DFT results

Sc₆CuTeSe (space group P6̄, No. 174); GGA-PBEsol; density of states within about 0.4 eV of the Fermi level 1.118 states/eV per atom; shear modulus (Hill average) 47.97 GPa; Young's modulus (Hill average) 120.1 GPa; highest zone-centre vibration of the computed cell 242.9 cm⁻¹; energy of mixing from Sc6CuTe2 and Sc6CuSe2 in the P-62m structure 3.907 meV/atom; Poisson's ratio (Hill average) 0.252
WMo7 (space group R-3m), neutral W vacancy, 32-atom cell; BEEF-vdW (remark: doubtful); density of states within about 0.4 eV of the Fermi level 0.633 states/eV per atom